r2SCAN+rVV10 gives the etch step (*Ge)2(*GeH)Si(OH) + H2O(g) → (*Ge)2Si(OH)2 + *GeH2 (H2O breaking the Si-Ge dimer bond) on Si0.5Ge0.5(100)(2×1) with two H per dimer (one on each atom) (fourfold-coordinated Si, initially 1.66 Å from O and 2.39/2.39/2.46 Å from its Ge neighbors, 2.46 Å bond dissociates, 1.22 nm² simulation cell) (remark: this method missed its lab check on barriers; one random arrangement of the alloy) an activation barrier relative to the adsorbed reactants of 1.23 eV. RPBE//r2SCAN+rVV10 gives the etch step (*Br)(*O)2ZnBr → the surface without it + ZnBr2(g) (ZnBr2 leaving; once the site has reacted with 2 HBr) on bare amorphous InGaZnO4 (at the Zn that starts bonded to O at 1.92, O at 2.03, Br at 2.33 and Br at 2.63 Å, whose 1.92 Å bond breaks, whose 2.03 Å bond breaks, 1.16 nm² cell) (remark: not checked against measurements; one patch of a glass that a learned potential made; other bonds change too) a rxn energy (to sep. products) of 0.37 eV and a desorption energy E_des of the volatile product of 0.47 eV. HISS predicts that an N vacancy decorated with 2 F atoms in the interfacial region of Al2O3 on GaN(0001) (in the GaN, 0.9 Å away from interface 2 with Al2O3, nitrogen face (000-1)) (remark: one site in one model; a lower state of another sort isn't counted; includes a wider rearrangement of the stack; its depth differs with its charge; not checked against measurements) has a binding energy of 2 F atoms with respect to free atoms, positive for bound, Fermi level at the GaN valence-band edge of 6.88 eV. r2SCAN + T-matrix and Boltzmann transport gives calcium replacing carbon (Ca_C) in 3C-CSi (space group F-43m) (1×10²⁰ cm⁻³ defects in the +2 charge state, Ca displaced from the lattice site on relaxation, without phonon–carrier scattering) (remark: this method missed its lab check on dopants that give free carriers; the defect's scattering is probably a little low; may not be converged in the phonon mesh) a κ_lat(200 K) of 269 W m-1 K-1, a κ_lat(400 K) of 151 W m-1 K-1 and a κ_lat(600 K) of 110 W m-1 K-1. r2SCAN on r2SCAN+rVV10 geometries predicts that HfS2 (P-3m1) with 4.17% of the Hf sites occupied by V (6.2×10²⁰ cm⁻³) (bulk layered material, ordered neutral dopants, lattice constants fixed at pristine r2SCAN+rVV10 values, SOC neglected) (remark: not checked against measurements) has a shift of the valence band maximum on doping, referenced to the host atomic cores of 0.021 eV, a spectral weight retained by the valence band edge of 99 %, a VBM weight on V of 0.4 %, a valence band edge spin splitting (minority minus majority) of -0.008 eV, a CBM shift upon doping, with host-core alignment of 0.009 eV and an unfolded spectral weight of the conduction band minimum of 72 %. HSE06 ΔSCF on r2SCAN+rVV10 geometries predicts that a surface O atom (bonded to O and 3 La; 2.6 Å below the adsorbate-free surface's top heavy atom) beside reacted Cl2 (split into 2 × Cl (on La)) on (0001)-oriented hexagonal La2O3 with a hydroxylated surface carrying 10.0 OH sites per nm² (coverage = 0.83/nm2) (remark: its lab check passed, but had no case like this; one of several forms of this termination; the surface is metastable, as it has a lower form; the substrate's O line converged slowly; other products may be lower; a little less sure, as it converged slowly) has an oxygen 1s core-electron binding energy shift (ΔCEBE) from the same level in the substrate of 2.89 eV. rev-vdW-DF2 on r2SCAN+rVV10 geometries gives the reaction Si-C + H2S → Si-SH + H-C of one molecule with one Si-C bond in H-free a-SiO_xC_y with 9 at.% C (cell composition Si42C10O64) (for cleavage of one typical Si–C bond of length 1.89 Å, Si center bound to 2 O and 2 C, departing C bound to 4 Si, angles at C of 82°, 112° and 120° to the bond) (remark: not checked against measurements; the glass is a bond-switching model) a relative energy ΔE of the reactant complex (free gas + empty glass = 0) of -0.41 eV. rev-vdW-DF2 predicts that Al(hfac)Cl adsorbed on Al/Cu-terminated η2-CuAl(001) (axes b < c < a) (hfac: hexafluoroacetylacetonate) has a longest O-C bond length in the adsorbate of 1.46 angstrom, a max. C-C bond length (adsorbate) of 1.52 angstrom and a longest C-F bond length in the adsorbate of 1.39 angstrom. r2SCAN with semicore states predicts that an O atom (bonded to 2 In, 1 Ga and 1 Zn at 1.89 to 2.49 Å) in a-In–Ga–Zn–O with cation ratio In:Ga:Zn = 3:2:1 (no defects, quench #3) (remark: such values missed their lab check; a learned potential made the glass; the sign means little, as η is near 1) has a ¹⁷O quadrupole coupling constant (C_Q) of 2.39 MHz. HSE predicts that a vacancy of B next to interstitial H in BN (space group F-43m) (charge +1, spin 3/2, about C3v symmetry, nucleus: H with 1 N at 1.03 Å, part of the defect, 2.04 Å from the atom with the most spin) (remark: a state with opposed spins is lower; not HSE06's ground state) has a ¹H A-tensor principal component of least magnitude of 6.39 MHz, a ¹H principal hyperfine coupling constant (intermediate in magnitude) of -7.65 MHz and a largest-magnitude principal value of the ¹H hyperfine tensor of -7.65 MHz. rev-vdW-DF2//r2SCAN+rVV10 gives the removal of one surface atom as Nb(g) on S-covered Nb(110) at a coverage of 3.3 S atoms/nm², starting from the clean surface (lateral cell area of 0.92 nm²) (remark: not checked against measurements; an upper bound) an E_removal (easiest site found, any ligands from the surface) of 8.53 eV. r2SCAN-D4/SMD//B3LYP-D4 gives the aqueous cleavage of the Si-O bond of Si(OH)3-OSO2OH (a cluster model of SiO2 in sulfuric acid) by OH⁻ with N(CH3)4⁺ (3 more waters included explicitly, 1 mol dm⁻³ etchant with its components already associated, proceeds associatively) (remark: this method missed its lab check) a reactant-complex free energy at 25 °C, referenced to the free reactants of -139.9 kJ mol⁻¹, a G(TS1) − G(separated reactants) for Si–O formation at 25 °C of -95.9 kJ mol⁻¹, a ΔG(separated reactants → intermediate adduct) at 25 °C of -110.4 kJ mol⁻¹ and a G_rel of the product complex (25 °C, reference: infinitely separated reactants) of -150.9 kJ mol⁻¹. transition-state theory with Eckart tunneling on PW6B95-D3(BJ)//ωB97X-D3(BJ) predicts that the gas-phase protolysis SiCl(CH3)(OCH3)2 + CH3OH → SiCl(OCH3)3 + CH4 (remark: the same calculation in ωB97M-V missed its lab check on rates) has a log10 k_HPL at 100 °C (k in cm³/molecule/s) of -37.0, a log10 k_HPL at 200 °C (k in cm³/molecule/s) of -32.5, a log10 k_HPL at 300 °C (k in cm³/molecule/s) of -29.5 and a log10 k_HPL at 400 °C (k in cm³/molecule/s) of -27.3. HSE06 on r2SCAN geometries gives a Ga atom (bonded to 4 O; 2.70 Å from the defect) at interstitial H (charge -1; as H on metal; nearest metals Zn at 1.7 Å, Ga at 1.7 Å, Ga at 2.7 Å, Zn at 2.8 Å and Zn at 3.1 Å) in amorphous Ga-Zn oxide (Ga:Zn = 1:2) (remark: such values missed their lab check; a learned potential made the glass; usually not the lowest form at this charge) a ⁷¹Ga C_Q of 15.9 MHz. GGA-PBEsol gives the band of the bend of OH bonded to Hf and Si (the lower in wavenumber of 2 such; one mode per cell) at the reacting site after the step Ta-O-H* + HfCl4 → Ta-O-HfCl3* + HCl (earlier: TaCl5 binds at O-H and loses Cl as HCl, then H2O replaces the grafted group's Cl with OH, releasing HCl (four times)) on α-cristobalite SiO2(101) slab bearing 4.9 single silanols (≡Si-OH) per square nanometer of surface (lateral cell size 1.6 nm²) (remark: such values missed their lab check in r2SCAN+rVV10; the product may have lower forms; less sure, as it couples to atoms that were held) a harmonic frequency of 577 1/cm. HSE predicts that an O atom (bonded to 3 Al at 1.78 to 2.06 Å; 2.2 Å from the defect's centre; 5.4 Å into the amorphous Al2O3 from the other interface) at interstitial H (charge +1; 4.2 Å into the amorphous Al2O3 from the interface) in a stack of amorphous Al2O3 on bixbyite In2O3(001) (remark: one small model of the interface; includes a wider rearrangement of the stack) has an IAO-derived net atomic charge q(O) in the ground state of -0.90 e. GGA-PBEsol gives Zn_5 on Si(111):CH3, one CH3 per outermost Si atom (unreacted with the surface) (remark: the same calculation in r2SCAN+rVV10 missed its lab check) a relative energy of the upright or heaped isomer with respect to the flat-lying isomer of -0.51 eV. r²SCAN predicts that Al on C's site next to interstitial H in C (space group Fd-3m) (net spin 0 μB at charge 0 and 1 μB at charge -1) (remark: the pair isn't bound at some charges; this method missed its lab check) has a trap level Et − Ev (0/-1) of 3.70 eV and a trap depth Ec − Et (0/-1) of 0.66 eV. PBEsol with a finer k-mesh on r2SCAN+rVV10 geometries predicts that a shorted capacitor of polar (Pca21) ZrO2 (001) between Nb(110) electrodes (8 cation planes thick, bcc Nb strained to fit the film, abrupt single-domain model, polarization counted from cubic fluorite) (remark: the same calculation in r2SCAN+rVV10 missed its lab check; includes any change in the interface's bonding) has an electron barrier with polarization pointing away from the electrode minus that with it pointing toward the electrode of 0.17 eV. ωB97M-V/SMD//B3LYP-D4 gives the O-O-bond-conserving cleavage of the Si-N bond of Si(NH2)(OH)2-N(SiH3)2 by anionic HO2⁻ in water (cluster model of silicon nitride) (3 additional explicit water molecules, 1 M etchant, associative mechanism) (remark: this method missed its lab check; ωB97M-V's Si-N barriers are far below those from measured etch rates) a gas-phase electronic contribution to ΔG‡ at 25 °C of 34.6 kJ mol⁻¹, a continuum solvation contribution to the Gibbs energy of activation at 25 °C of 16.8 kJ mol⁻¹, a ΔZPE term of the free-energy barrier ΔG‡ at 25 °C of -1.0 kJ mol⁻¹, a thermal enthalpy term ΔH‡_therm of the Gibbs energy of activation at 25 °C of -3.5 kJ mol⁻¹ and a ΔG‡ − ΔH‡ at 25 °C (entropic term, −TΔS‡) of 7.0 kJ mol⁻¹. HSE gives an interstitial manganese atom (Mn_i) in FeSi-type RuSi a nearest-neighbor Mn-Si distance (charge state +2) of 2.16 angstrom, a nearest-neighbor Mn-Si distance (charge state +1) of 2.11 angstrom, a nearest-neighbor Mn-Si distance (charge state 0) of 2.12 angstrom and a nearest-neighbor Mn-Si distance (charge state -1) of 2.09 angstrom. r2SCAN + T-matrix and Boltzmann transport gives Ir on Ga's site in β-Ga2O3 (space group C2/m) (octahedral Ga site, neutral, 1e20 defects/cm³, averaged over directions) (remark: this method missed its lab check) a lattice thermal conductivity at 300 K with defect scattering from the mass difference only of 15.5 W m-1 K-1 and a lattice thermal conductivity at 300 K with defect scattering from force-constant changes only of 17.9 W m-1 K-1. PBE0-D3(BJ)//ωB97X-D3(BJ) gives the gas-phase reaction SiCl(CH3)3 + CH3SH → SiCl(CH3)2(SCH3) + CH4 (remark: the same calculation in ωB97M-V missed its lab check on activation energies) an enthalpic barrier at 298 K from infinitely separated reactants along the singlet reaction path of 191.8 kJ mol⁻¹. r2SCAN with a full core hole predicts that an O atom (neighbours Zn at 1.87 Å (which has 4 O), Zn at 1.90 Å (4 O), In at 2.09 Å (5 O)) in a-In–Ga–Zn–O with cation ratio In:Ga:Zn = 1:1:2 (pristine, quenched model 8, 1 eV broadening, energies calibrated against the measured ZnO peak) (remark: not checked against measurements; a learned potential made the glass) has a peak absorption cross section at the oxygen K edge (1st peak out of 5) of 0.95 Mb, an absolute height of the 2nd of 5 peaks in the oxygen K-edge absorption spectrum of 0.84 Mb, an O K-edge NEXAFS cross section at the 3rd of 5 maxima of 0.80 Mb, a maximum cross-section of the 4th of 5 peaks in the O K-edge absorption spectrum of 0.42 Mb and a maximum cross-section of the 5th of 5 peaks in the O K-edge absorption spectrum of 0.36 Mb. r2SCAN+rVV10 predicts that MoO2Cl2* on clean W2N(001) (tetragonal, β-Mo2N prototype) (molecular adsorbate, areal density 0.68 nm⁻²) (remark: this method missed its lab check; the surface is metastable, as it has a lower form) has an energy of adsorption, negative when adsorption is favorable of -6.95 eV. r2SCAN-D4/SMD//B3LYP-D4 predicts that the aqueous cleavage of the Si-O bond of Si(OSiH3)2(OH)-OH (a cluster model of SiO2) by water (3 further explicit waters, in pure water, associative path) (remark: this method missed its lab check; the change with temperature is unreliable) has a log10 k (Eyring, per bond, k in s⁻¹, 80 °C, pure water) of -0.3 and a log10 k (Eyring, per bond, k in s⁻¹, 160 °C, pure water) of 0.3. RPBE//rev-vdW-DF2 gives SiI3* on Si-precovered Ni-terminated δ-Ni2Si(100) (cell axes ordered b < a < c, 13.4 Si per nm²) (simulation cell of 1.05 nm² in the surface plane) (remark: the same calculation in rev-vdW-DF2 missed its lab check on clean surfaces; the surface itself rearranges; an adsorbed state may be short-lived) a ΔΔE_ads vs. clean surface (positive = weaker binding) of 1.07 eV. LAK on r2SCAN geometries gives an O atom (bonded to 1 In and 3 Zn; 3.17 Å from the defect) at an O vacancy holding one H (charge -1; as H on metal; the missing O was bonded to 2 In and 2 Zn; nearest metals Zn at 2.1 Å, In at 2.2 Å, In at 2.3 Å, Zn at 2.8 Å and Zn at 3.0 Å) in a-In-Zn-O (cation ratio In:Zn = 1:3) (remark: such values missed their lab check; a learned potential made the glass; it may ionize in a larger cell; metals trap two of the electrons, and in HSE06 such forms are almost never as stable as charge +1; the sign means little, as η is near 1) a ¹⁷O quadrupole coupling constant (C_Q) of 2.13 MHz. HSE06 on r2SCAN+rVV10 geometries predicts that 2H-MoSe2 (space group P63/mmc) with Re replacing 4.17% of the Mo atoms (6.7×10²⁰ cm⁻³) (bulk layered material, ordered neutral dopants, lattice constants fixed at pristine r2SCAN+rVV10 values, SOC neglected) (remark: not checked against measurements) has a ratio of free-electron concentration to dopant concentration of 1 and a calculated energy gap of the pure host crystal of 1.388 eV. TASK on r2SCAN geometries predicts that AlAs (F-43m) with Mg on 3.12% of the Al sites (6.8×10²⁰ cm⁻³) (periodic array of neutral dopants, at the undoped r2SCAN lattice, no spin-orbit coupling) (remark: not checked against measurements) has a number of valence-band holes per acceptor of 1. BEEF-vdW on rev-vdW-DF2 geometries gives an ordered monolayer of the amine C12H27N (R-NH2 → RNH2*, R = dodecyl) on bare Ru(10-10) surface (remark: this kind of calculation missed its lab check) a surface density that minimises the energy per molecule, of the two values 3.49 and 4.36 of 4.36 molecules/nm². HSE gives Ir on Si's site in β-Si3N4 (space group P63/m) (charge 0, spin 1/2, about Cs symmetry, nucleus: N with 2 Si at 1.71 Å and 1 Ir at 1.86 Å, 1.86 Å from the atom with the most spin) a spin-up minus spin-down p occupation in the atom's PAW sphere of 0.039 electrons.